Relaxed structures from a DFT study of a Si vacancy near the interface of Al2O3 on 4H-SiC(0001)

They can include metastable forms and reference structures, such as a clean host or a free molecule. Learned potentials proposed many of the starting structures, and made any amorphous part.

A periodic cell (Al50C75H4O81Si74, charge +1, net moment 1 μB), relaxed in HSE06:
284
Lattice="11.0974 0 0 -0.4268 11.0892 0 0.2194 0.2714 24.2736" pbc="T T T"
C 8.166 0.786 0.13
C 10.315 3.072 0.231
C 7.303 3.735 0.216
C 4.271 4.423 0.167
C 6.48 6.646 0.213
C 0.427 8.198 0.209
C 5.577 9.617 0.184
C 0.046 0.081 0.296
C 5.163 1.505 0.322
C 3.42 7.504 0.261
C 8.67 8.902 0.257
C 2.578 10.467 0.272
C 2.206 2.325 0.375
C 1.28 5.223 0.369
C 9.452 5.968 0.432
Si 4.73 6.18 0.732
Si 6.474 0.255 0.807
Si 8.595 2.511 0.795
Si 5.596 3.26 0.838
Si 6.886 8.389 0.786
Si 0.449 1.831 0.888
Si 7.72 5.44 0.896
Si 1.696 7.004 0.858
Si 3.911 9.196 0.895
Si 0.865 9.888 0.883
Si 8.989 10.671 0.861
Si 3.481 1.059 0.987
Si 2.628 4.045 0.998
Si 9.907 7.689 0.99
Si 10.695 4.729 1.058
C 4.727 6.216 2.649
C 6.458 0.291 2.733
C 8.587 2.516 2.731
C 5.59 3.265 2.748
C 6.898 8.427 2.711
C 3.466 1.044 2.835
C 0.482 1.799 2.788
C 2.612 4.019 2.85
C 7.719 5.466 2.787
C 1.748 6.957 2.771
C 9.879 7.696 2.849
C 3.884 9.19 2.774
C 0.907 9.916 2.779
C 9.011 10.659 2.765
C 10.706 4.734 2.894
Si 5.174 7.915 3.323
Si 1.747 0.549 3.417
Si 9.857 1.298 3.395
Si 6.877 2.029 3.363
Si 3.904 2.778 3.429
Si 8.978 4.231 3.43
Si 5.991 5.006 3.354
Si 3.065 5.758 3.385
Si 8.156 7.196 3.399
Si 2.181 8.681 3.403
Si 10.292 9.434 3.415
Si 7.3 10.15 3.374
Si 4.338 10.89 3.41
Si 0.906 3.51 3.461
Si 0.065 6.469 3.458
C 1.752 0.549 5.308
C 9.855 1.304 5.3
C 6.85 2.067 5.28
C 3.894 2.755 5.317
C 0.93 3.539 5.343
C 8.957 4.263 5.323
C 5.857 5.147 5.28
C 3.26 5.795 5.307
C 0.106 6.462 5.34
C 8.17 7.208 5.296
C 5.125 7.725 5.265
C 2.184 8.68 5.301
C 10.293 9.434 5.306
C 7.269 10.133 5.283
C 4.327 10.848 5.304
C 4.752 6.225 5.547
Si 6.44 0.309 5.908
Si 3.468 1.017 5.919
Si 0.483 1.792 5.933
Si 8.558 2.531 5.925
Si 5.567 3.337 5.906
Si 2.675 4.045 5.926
Si 10.705 4.75 5.939
Si 7.654 5.519 5.906
Si 1.843 6.953 5.932
Si 9.887 7.702 5.919
Si 6.838 8.376 5.899
Si 3.904 9.09 5.907
Si 0.906 9.911 5.925
Si 8.993 10.65 5.912
C 6.437 0.312 7.795
C 3.469 1.033 7.805
C 0.484 1.784 7.817
C 8.56 2.526 7.816
C 5.594 3.333 7.807
C 2.638 4.038 7.823
C 10.7 4.74 7.824
C 7.678 5.498 7.802
C 1.804 6.927 7.828
C 9.871 7.701 7.799
C 6.833 8.411 7.8
C 3.911 9.118 7.816
C 0.914 9.897 7.811
C 8.995 10.654 7.799
Si 8.135 0.794 8.438
Si 5.166 1.56 8.424
Si 2.202 2.278 8.445
Si 10.276 3.002 8.435
Si 9.424 5.995 8.444
Si 8.576 8.924 8.434
Si 10.723 11.13 8.43
Si 7.305 3.782 8.465
Si 4.318 4.519 8.511
Si 1.317 5.222 8.467
Si 6.476 6.722 8.524
Si 3.465 7.437 8.529
Si 0.487 8.174 8.451
Si 5.593 9.673 8.461
Si 2.612 10.395 8.453
C 8.116 0.786 10.33
C 5.174 1.565 10.292
C 10.266 2.985 10.311
C 9.442 6.004 10.311
C 0.481 8.158 10.338
C 8.566 8.939 10.307
C 10.729 11.114 10.311
C 2.199 2.285 10.35
C 7.317 3.804 10.377
C 4.324 4.504 10.375
C 1.318 5.205 10.37
C 6.449 6.711 10.368
C 3.455 7.444 10.394
C 5.585 9.666 10.36
C 2.611 10.422 10.352
Si 0.472 1.761 10.895
Si 8.553 2.504 10.903
Si 5.625 3.267 10.944
Si 10.671 4.723 10.941
Si 8.997 10.661 10.905
Si 6.403 0.308 10.978
Si 3.488 1.069 10.958
Si 2.608 4.004 10.968
Si 7.783 5.542 11.05
Si 4.758 6.228 11.005
Si 1.734 6.917 10.988
Si 9.849 7.725 10.959
Si 6.872 8.446 11.006
Si 3.883 9.185 10.975
Si 0.906 9.877 10.954
H 0.505 1.719 12.368
O 10.543 4.66 12.519
H 4.746 6.203 12.49
O 9.074 10.736 12.534
O 6.179 0.365 12.603
O 3.63 1.159 12.628
O 8.434 2.44 12.559
O 5.605 3.192 12.606
O 2.77 4.016 12.64
O 1.821 6.874 12.64
O 9.74 7.903 12.606
O 6.906 8.305 12.597
O 3.78 9.278 12.614
O 0.89 9.664 12.59
O 7.971 5.737 12.663
Al 4.254 10.845 13.491
Al 4.005 2.892 13.575
Al 8.105 7.436 13.562
Al 9.37 4.073 13.685
Al 1.989 8.481 13.699
Al 10.17 9.427 13.697
Al 9.569 1.028 13.757
Al 6.909 2.351 13.756
Al 2.549 5.409 13.963
O 10.339 2.598 14.131
O 10.494 11.11 14.396
O 7.961 1.019 14.6
O 5.13 1.924 14.631
O 7.744 3.766 14.582
O 8.696 8.908 14.614
O 2.71 10.139 14.595
O 3.931 4.38 14.738
O 2.871 7.076 14.731
O 0.465 8.753 14.779
O 2.037 1.687 14.87
Al 1.1 11.063 14.887
O 1.259 4.546 14.966
Al 0.707 2.797 15.07
O 9.771 5.203 15.059
O 5.151 10.459 15.136
O 7.637 6.817 15.238
Al 7.954 5.133 15.728
Al 6.684 11.178 15.783
Al 0.136 5.484 15.996
Al 3.82 9.613 16.067
Al 8.151 8.383 16.225
Al 4.744 1.376 16.256
Al 4.444 4.39 16.428
Al 2.837 7.162 16.493
O 10.959 2.388 16.638
O 0.973 6.887 16.629
Al 0.373 8.616 16.612
O 0.584 10.687 16.622
O 6.234 4.371 16.754
O 4.523 8.005 16.827
O 2.304 8.884 16.842
O 6.405 1.384 16.888
O 7.367 10.013 16.897
O 3.47 11.119 17.02
O 4.054 2.772 17.142
O 9.705 8.46 17.151
O 8.89 5.068 17.319
O 3.252 5.531 17.267
Al 0.235 0.952 17.585
O 0.348 4.699 17.644
Al 6.853 2.945 17.701
O 7.29 7.447 17.711
Al 10.039 3.566 17.759
Al 1.92 10.444 17.857
O 8.533 2.626 18.095
Al 5.628 7.781 18.205
O 1.851 1.097 18.385
Al 1.88 5.165 18.42
Al 8.639 6.479 18.363
O 9.657 11.218 18.547
Al 3.281 2.113 18.587
O 0.58 9.065 18.62
Al 7.126 10.31 18.684
O 5.547 9.481 18.888
Al 9.896 9.072 18.977
O 10.642 2.599 19.23
O 2.377 3.553 19.21
O 2.698 9.991 19.346
Al 9.149 1.453 19.404
O 6.163 3.459 19.361
O 9.818 7.241 19.421
O 7.372 0.81 19.549
O 4.604 1.183 19.48
O 5.36 6.458 19.514
O 8.192 9.305 19.617
O 1.694 6.431 19.684
Al 4.308 10.463 19.674
O 8.133 5.512 19.767
Al 1.779 8.418 19.836
Al 6.476 5.116 19.946
Al 1.012 2.833 20.122
Al 5.918 2.047 20.456
O 3.378 8.126 20.606
Al 9.43 6.292 20.924
O 10.207 9.696 20.973
O 1.514 1.364 21.056
Al 4.423 6.887 21.057
O 9.614 1.157 21.207
O 0.675 4.175 21.198
Al 1.502 5.808 21.428
Al 8.515 9.188 21.414
O 4.507 10.324 21.439
Al 11.15 0.262 21.505
O 1.367 9.086 21.52
O 4.414 2.549 21.609
O 3.418 5.469 21.607
O 11.022 6.84 21.737
O 8.283 7.401 21.71
O 7.201 2.337 21.794
O 6.447 5.144 21.782
O 5.723 7.872 21.856
O 9.245 4.695 22.021
Al 3.024 9.329 22.036
O 7.263 10.357 21.974
Al 2.983 1.437 22.135
Al 8.254 0.94 22.383
Al 7.655 3.956 22.52
Al -0.013 8.527 22.524
Al 5.746 9.591 22.489
Al 3.934 4.057 22.614
Al 6.888 6.783 22.56
Al 10.836 4.213 22.741
O 2.755 10.958 23.048
O 3.523 8.058 23.13
O 9.355 9.14 23.136
O 0.376 0.346 23.158
O 2.607 2.806 23.195
O 1.223 5.256 23.232
H 5.355 1.769 23.502
H 9.728 6.287 23.618

A periodic cell (Al50C75H4O81Si74, net moment 2 μB), relaxed in HSE06:
284
Lattice="11.0974 0 0 -0.4268 11.0892 0 0.2194 0.2714 24.2736" pbc="T T T"
C 8.176 0.803 0.127
C 10.32 3.085 0.238
C 7.303 3.751 0.233
C 4.274 4.441 0.19
C 6.479 6.66 0.229
C 0.438 8.197 0.238
C 8.688 8.915 0.236
C 5.585 9.637 0.172
C 0.06 0.092 0.294
C 5.169 1.53 0.332
C 3.424 7.52 0.285
C 2.586 10.483 0.268
C 2.212 2.343 0.388
C 1.284 5.236 0.39
C 9.442 5.976 0.459
Si 6.482 0.275 0.805
Si 8.6 2.526 0.805
Si 4.732 6.196 0.767
Si 6.902 8.413 0.766
Si 0.457 1.843 0.896
Si 5.598 3.282 0.872
Si 7.707 5.451 0.935
Si 1.709 7.008 0.901
Si 3.922 9.218 0.893
Si 0.878 9.896 0.896
Si 9.003 10.685 0.855
Si 3.486 1.074 0.992
Si 2.632 4.063 1.028
Si 9.905 7.698 1.007
Si 10.697 4.741 1.075
C 6.47 0.314 2.721
C 8.595 2.533 2.736
C 4.733 6.24 2.697
C 6.937 8.468 2.669
C 3.47 1.061 2.834
C 0.494 1.809 2.789
C 5.59 3.292 2.784
C 7.695 5.479 2.831
C 1.769 6.958 2.818
C 3.896 9.226 2.764
C 0.926 9.917 2.791
C 9.033 10.677 2.755
C 2.62 4.041 2.88
C 10.707 4.746 2.904
C 9.875 7.704 2.863
Si 5.217 7.971 3.27
Si 1.757 0.555 3.425
Si 9.868 1.313 3.398
Si 6.885 2.046 3.372
Si 8.976 4.249 3.447
Si 5.962 5.032 3.449
Si 8.137 7.219 3.417
Si 2.217 8.688 3.426
Si 10.305 9.441 3.422
Si 7.321 10.182 3.364
Si 4.351 10.922 3.412
Si 3.903 2.786 3.452
Si 0.906 3.518 3.475
Si 3.095 5.766 3.475
Si 0.065 6.481 3.476
C 1.76 0.543 5.312
C 9.862 1.311 5.298
C 6.874 2.065 5.278
C 3.885 2.755 5.331
C 0.898 3.516 5.346
C 8.951 4.28 5.328
C 0.078 6.477 5.347
C 8.05 7.252 5.303
C 2.306 8.663 5.316
C 10.318 9.433 5.308
C 7.301 10.191 5.261
C 4.347 10.923 5.293
C 5.828 5.087 5.394
C 3.223 5.725 5.413
Si 6.465 0.337 5.91
Si 3.466 1.029 5.933
Si 0.476 1.778 5.941
Si 8.569 2.54 5.931
Si 5.578 3.273 5.94
Si 7.634 5.524 5.939
Si 9.834 7.718 5.927
Si 6.718 8.524 5.918
Si 0.955 9.896 5.934
Si 9.014 10.662 5.915
Si 2.622 3.992 5.96
Si 10.697 4.753 5.95
Si 1.833 6.95 5.963
Si 4.059 9.188 5.958
C 4.63 5.821 6.093
C 4.72 6.152 7.625
C 6.445 0.293 7.797
C 3.462 1.027 7.814
C 0.474 1.764 7.822
C 8.566 2.517 7.816
C 5.603 3.25 7.817
C 2.601 3.979 7.835
C 10.705 4.732 7.828
C 7.721 5.484 7.805
C 1.753 6.938 7.831
C 9.851 7.701 7.798
C 6.844 8.435 7.801
C 3.898 9.167 7.835
C 0.913 9.89 7.812
C 8.998 10.651 7.798
Si 8.136 0.786 8.438
Si 5.173 1.525 8.43
Si 10.277 2.995 8.436
Si 4.314 4.468 8.43
Si 9.425 5.983 8.439
Si 6.419 6.692 8.389
Si 3.475 7.417 8.396
Si 0.467 8.167 8.444
Si 8.561 8.921 8.424
Si 10.718 11.117 8.427
Si 2.185 2.255 8.454
Si 7.303 3.772 8.455
Si 1.32 5.21 8.461
Si 5.593 9.662 8.474
Si 2.609 10.397 8.455
C 8.111 0.776 10.333
C 5.17 1.541 10.299
C 10.264 2.977 10.314
C 4.321 4.478 10.325
C 9.444 5.996 10.307
C 6.433 6.695 10.287
C 3.461 7.42 10.306
C 0.475 8.152 10.335
C 8.56 8.928 10.302
C 10.72 11.103 10.309
C 2.192 2.265 10.362
C 7.316 3.792 10.366
C 1.317 5.192 10.364
C 5.579 9.654 10.366
C 2.602 10.413 10.357
Si 0.465 1.748 10.896
Si 8.549 2.498 10.896
Si 5.618 3.258 10.913
Si 2.619 3.992 10.943
Si 10.672 4.719 10.938
Si 4.754 6.208 10.926
Si 1.753 6.91 10.945
Si 9.846 7.715 10.95
Si 3.872 9.148 10.937
Si 0.899 9.869 10.945
Si 8.989 10.645 10.897
Si 6.398 0.287 10.982
Si 3.484 1.054 10.962
Si 7.764 5.545 11.011
Si 6.859 8.409 10.971
H 0.485 1.695 12.371
H 4.731 6.192 12.417
O 10.549 4.656 12.519
O 9.069 10.725 12.53
O 6.169 0.333 12.61
O 3.635 1.147 12.639
O 8.435 2.435 12.559
O 5.615 3.187 12.586
O 2.786 4.01 12.624
O 7.956 5.733 12.634
O 1.848 6.873 12.607
O 9.736 7.894 12.602
O 6.894 8.274 12.568
O 3.742 9.233 12.592
O 0.879 9.671 12.589
Al 4.035 2.906 13.548
Al 8.094 7.422 13.535
Al 4.239 10.806 13.464
Al 9.559 1.026 13.743
Al 9.37 4.065 13.671
Al 2.013 8.478 13.656
Al 10.156 9.424 13.677
Al 6.906 2.36 13.751
Al 2.557 5.408 13.927
O 10.334 2.591 14.134
O 10.466 11.1 14.406
O 7.955 1.023 14.598
O 5.149 1.966 14.64
O 7.746 3.77 14.579
O 8.686 8.9 14.602
O 2.719 10.122 14.586
O 3.935 4.388 14.725
O 2.868 7.07 14.717
O 0.476 8.775 14.768
O 2.014 1.641 14.891
Al 1.078 11.016 14.868
O 1.269 4.53 14.952
Al 0.708 2.779 15.062
O 9.776 5.191 15.057
O 5.139 10.471 15.133
O 7.639 6.811 15.229
Al 7.968 5.133 15.72
Al 6.678 11.181 15.775
Al 0.149 5.472 15.976
Al 3.814 9.613 16.061
Al 4.737 1.372 16.24
Al 8.151 8.378 16.211
Al 4.439 4.383 16.414
Al 2.835 7.157 16.475
O 10.957 2.39 16.642
O 0.97 6.885 16.61
Al 0.371 8.613 16.596
O 0.576 10.661 16.62
O 6.224 4.365 16.757
O 4.525 8.005 16.819
O 2.305 8.876 16.841
O 6.395 1.377 16.895
O 7.364 10.012 16.889
O 3.465 11.116 17.021
O 4.041 2.766 17.134
O 9.704 8.454 17.151
O 8.888 5.074 17.322
O 3.249 5.53 17.261
Al 0.233 0.937 17.557
O 0.35 4.703 17.635
Al 6.845 2.942 17.698
O 7.289 7.448 17.706
Al 10.036 3.572 17.756
Al 1.916 10.432 17.855
O 8.527 2.63 18.087
Al 5.628 7.785 18.197
O 1.839 1.086 18.377
Al 1.88 5.166 18.416
Al 8.644 6.489 18.361
O 9.65 11.234 18.535
Al 3.267 2.107 18.578
O 0.583 9.062 18.623
Al 7.127 10.316 18.676
O 5.545 9.486 18.883
Al 9.901 9.079 18.982
O 10.622 2.634 19.248
O 2.368 3.551 19.205
O 2.701 9.985 19.346
Al 9.148 1.465 19.401
O 6.164 3.466 19.366
O 9.82 7.247 19.429
O 7.373 0.814 19.549
O 4.595 1.192 19.485
O 5.361 6.466 19.517
O 8.188 9.304 19.609
O 1.696 6.429 19.688
Al 4.308 10.471 19.671
O 8.134 5.525 19.771
Al 1.777 8.421 19.846
Al 6.478 5.124 19.95
Al 1.001 2.848 20.128
Al 5.909 2.061 20.465
O 3.368 8.122 20.627
Al 9.429 6.3 20.932
O 10.21 9.72 20.935
O 1.515 1.38 21.052
Al 4.429 6.892 21.063
O 9.618 1.165 21.207
O 0.684 4.185 21.215
Al 1.514 5.814 21.438
Al 8.532 9.198 21.407
O 4.512 10.322 21.434
Al 11.154 0.268 21.504
O 1.365 9.095 21.535
O 4.415 2.562 21.618
O 3.426 5.473 21.615
O 11.028 6.845 21.744
O 8.285 7.413 21.724
O 7.202 2.348 21.798
O 6.45 5.155 21.788
O 5.725 7.878 21.863
O 9.246 4.708 22.032
Al 3.028 9.334 22.049
O 7.279 10.363 21.973
Al 2.974 1.456 22.142
Al 8.26 0.952 22.384
Al 7.656 3.966 22.536
Al 5.757 9.603 22.484
Al 3.94 4.07 22.637
Al 6.889 6.792 22.576
Al 0.011 8.513 22.557
Al 10.842 4.233 22.757
O 2.761 10.973 23.041
O 3.518 8.061 23.149
O 9.395 9.158 23.119
O 0.404 0.365 23.154
O 2.61 2.827 23.206
O 1.23 5.279 23.248
H 5.361 1.813 23.513
H 9.69 6.286 23.643

A periodic cell (Al50C75H4O81Si74, charge -1, net moment 3 μB), relaxed in HSE06:
284
Lattice="11.0974 0 0 -0.4268 11.0892 0 0.2194 0.2714 24.2736" pbc="T T T"
C 8.167 0.788 0.13
C 10.316 3.074 0.23
C 7.305 3.736 0.218
C 4.274 4.428 0.178
C 6.479 6.646 0.225
C 0.43 8.198 0.21
C 8.674 8.903 0.25
C 5.578 9.617 0.183
C 0.048 0.082 0.291
C 5.164 1.505 0.318
C 3.423 7.504 0.268
C 2.578 10.469 0.27
C 2.205 2.327 0.374
C 1.284 5.226 0.371
C 9.456 5.969 0.428
Si 6.474 0.254 0.817
Si 8.597 2.513 0.805
Si 4.732 6.182 0.774
Si 6.89 8.391 0.796
Si 0.451 1.832 0.893
Si 5.597 3.257 0.852
Si 7.726 5.441 0.91
Si 1.699 7.006 0.875
Si 3.909 9.199 0.902
Si 0.865 9.89 0.891
Si 8.992 10.671 0.865
Si 3.481 1.061 0.99
Si 2.629 4.045 1.009
Si 9.907 7.69 0.997
Si 10.701 4.733 1.067
C 6.461 0.285 2.731
C 8.591 2.515 2.732
C 5.593 3.258 2.745
C 4.732 6.218 2.704
C 6.906 8.429 2.703
C 3.464 1.049 2.831
C 0.484 1.798 2.783
C 2.616 4.016 2.846
C 7.729 5.466 2.784
C 1.747 6.963 2.77
C 9.877 7.698 2.847
C 3.876 9.198 2.765
C 0.906 9.918 2.779
C 9.014 10.66 2.759
C 10.715 4.734 2.893
Si 1.748 0.551 3.423
Si 9.861 1.296 3.401
Si 6.88 2.021 3.375
Si 3.907 2.783 3.44
Si 8.988 4.232 3.443
Si 6.009 4.991 3.398
Si 3.052 5.755 3.434
Si 8.152 7.195 3.41
Si 5.179 7.94 3.358
Si 2.181 8.681 3.414
Si 10.292 9.434 3.423
Si 7.307 10.148 3.385
Si 4.334 10.896 3.42
Si 0.912 3.507 3.472
Si 0.063 6.473 3.471
C 6.124 4.882 5.233
C 5.208 8.098 5.201
C 1.751 0.549 5.31
C 9.865 1.295 5.298
C 6.876 2.007 5.281
C 3.896 2.766 5.319
C 0.911 3.494 5.344
C 9.014 4.24 5.326
C 2.908 5.7 5.265
C 0.048 6.474 5.344
C 8.157 7.204 5.3
C 2.177 8.686 5.305
C 10.293 9.435 5.309
C 7.316 10.152 5.284
C 4.312 10.903 5.305
Si 6.454 0.285 5.912
Si 3.463 1.044 5.926
Si 0.474 1.777 5.938
Si 8.571 2.518 5.925
Si 5.601 3.268 5.924
Si 2.633 4.015 5.944
Si 10.726 4.737 5.945
Si 7.713 5.487 5.928
Si 9.858 7.705 5.929
Si 6.869 8.419 5.921
Si 3.889 9.157 5.924
Si 0.904 9.912 5.932
Si 9.008 10.66 5.919
Si 1.775 6.962 5.952
C 6.444 0.288 7.802
C 3.462 1.042 7.812
C 0.478 1.772 7.823
C 8.57 2.516 7.817
C 5.611 3.26 7.812
C 2.615 3.996 7.829
C 10.721 4.735 7.83
C 7.739 5.486 7.81
C 1.754 6.953 7.836
C 9.862 7.708 7.809
C 6.872 8.434 7.81
C 3.885 9.174 7.821
C 0.907 9.904 7.818
C 9.005 10.658 7.806
C 4.746 6.219 7.987
Si 8.137 0.787 8.436
Si 5.177 1.535 8.422
Si 2.191 2.275 8.446
Si 10.282 3.002 8.432
Si 4.327 4.491 8.43
Si 9.44 5.985 8.443
Si 6.459 6.706 8.446
Si 3.462 7.448 8.447
Si 8.572 8.93 8.437
Si 10.721 11.13 8.432
Si 7.31 3.779 8.451
Si 1.336 5.224 8.458
Si 0.472 8.176 8.451
Si 5.593 9.653 8.457
Si 2.611 10.411 8.45
C 8.115 0.78 10.336
C 5.176 1.547 10.297
C 10.269 2.986 10.315
C 4.327 4.473 10.343
C 9.46 6.002 10.318
C 0.48 8.165 10.349
C 8.57 8.938 10.318
C 10.725 11.116 10.317
C 2.194 2.278 10.36
C 7.324 3.798 10.372
C 1.331 5.205 10.368
C 6.478 6.702 10.351
C 3.445 7.45 10.363
C 5.582 9.649 10.37
C 2.607 10.427 10.36
Si 0.47 1.761 10.896
Si 8.553 2.502 10.892
Si 5.623 3.264 10.915
Si 2.628 4.001 10.945
Si 10.691 4.725 10.937
Si 4.761 6.216 10.924
Si 0.904 9.883 10.948
Si 8.995 10.655 10.901
Si 6.399 0.29 10.976
Si 3.488 1.068 10.956
Si 7.791 5.542 11.035
Si 1.751 6.922 10.967
Si 9.855 7.725 10.956
Si 6.874 8.417 10.999
Si 3.871 9.164 10.958
H 0.487 1.713 12.372
H 4.725 6.187 12.419
O 10.583 4.656 12.521
O 9.075 10.738 12.538
O 6.172 0.344 12.61
O 3.635 1.167 12.638
O 8.438 2.441 12.559
O 5.625 3.192 12.593
O 2.781 4.019 12.633
O 1.829 6.874 12.637
O 9.747 7.904 12.614
O 6.917 8.286 12.6
O 3.74 9.263 12.616
O 0.883 9.69 12.597
O 8.019 5.699 12.671
Al 4.038 2.923 13.543
Al 4.238 10.839 13.47
Al 9.355 4.109 13.648
Al 8.121 7.427 13.55
Al 9.558 1.053 13.739
Al 6.909 2.366 13.746
Al 2.018 8.498 13.661
Al 10.158 9.446 13.677
Al 2.552 5.427 13.921
O 10.319 2.622 14.138
O 10.46 11.123 14.415
O 7.954 1.032 14.601
O 5.138 1.966 14.638
O 7.741 3.774 14.589
O 8.704 8.905 14.617
O 2.717 10.146 14.603
O 3.935 4.402 14.728
O 2.875 7.089 14.725
O 0.481 8.802 14.775
O 2.003 1.653 14.901
Al 1.072 11.027 14.874
O 1.269 4.544 14.959
Al 0.698 2.793 15.056
O 9.771 5.22 15.051
O 5.137 10.486 15.146
O 7.637 6.822 15.239
Al 7.969 5.142 15.716
Al 6.678 11.193 15.78
Al 0.145 5.484 15.975
Al 3.81 9.624 16.066
Al 4.734 1.377 16.24
Al 8.15 8.388 16.218
Al 4.434 4.391 16.415
Al 2.832 7.167 16.48
O 10.949 2.399 16.642
O 0.964 6.897 16.609
Al 0.368 8.626 16.599
O 0.571 10.67 16.63
O 6.217 4.377 16.766
O 4.52 8.014 16.829
O 6.393 1.388 16.895
O 2.302 8.886 16.852
O 7.362 10.02 16.893
O 3.462 11.126 17.032
O 4.04 2.772 17.135
O 9.701 8.463 17.157
O 8.886 5.075 17.317
O 3.244 5.537 17.265
Al 0.226 0.948 17.561
O 0.345 4.711 17.637
Al 6.84 2.952 17.699
O 7.284 7.454 17.713
Al 10.034 3.576 17.756
Al 1.911 10.442 17.861
O 8.522 2.639 18.093
Al 5.621 7.786 18.207
O 1.834 1.097 18.381
Al 1.877 5.167 18.418
Al 8.633 6.484 18.36
O 9.646 11.239 18.538
Al 3.27 2.107 18.576
O 0.578 9.062 18.629
Al 7.126 10.316 18.681
O 5.544 9.488 18.888
Al 9.897 9.068 18.985
O 10.623 2.629 19.242
O 2.368 3.551 19.204
Al 9.142 1.467 19.402
O 6.154 3.465 19.366
O 9.814 7.238 19.422
O 2.692 9.998 19.353
O 7.369 0.814 19.545
O 4.595 1.188 19.484
O 5.355 6.465 19.521
O 8.189 9.305 19.613
O 1.692 6.431 19.686
Al 4.304 10.467 19.679
O 8.125 5.516 19.763
Al 1.779 8.42 19.843
Al 6.469 5.122 19.952
Al 1.003 2.84 20.123
Al 5.905 2.058 20.465
O 3.379 8.129 20.606
Al 9.425 6.291 20.928
O 10.205 9.708 20.95
O 1.508 1.371 21.051
Al 4.422 6.895 21.076
O 9.608 1.162 21.204
O 0.674 4.18 21.201
Al 1.502 5.809 21.435
Al 8.518 9.191 21.415
O 4.509 10.322 21.441
Al 11.143 0.267 21.503
O 1.365 9.078 21.526
O 4.41 2.555 21.611
O 3.419 5.469 21.607
O 11.018 6.842 21.733
O 8.278 7.403 21.71
O 7.198 2.341 21.791
O 6.447 5.15 21.784
O 5.731 7.878 21.856
O 9.243 4.697 22.015
Al 3.023 9.329 22.049
O 7.266 10.361 21.969
Al 2.974 1.443 22.14
Al 8.253 0.944 22.392
Al 7.654 3.959 22.53
Al -0.006 8.518 22.545
Al 5.751 9.595 22.497
Al 3.933 4.064 22.632
Al 6.886 6.787 22.577
Al 10.835 4.222 22.752
O 2.748 10.96 23.04
O 3.529 8.042 23.127
O 9.363 9.143 23.124
O 0.377 0.347 23.151
O 2.601 2.815 23.19
O 1.225 5.266 23.229
H 5.36 1.764 23.498
H 9.734 6.289 23.614
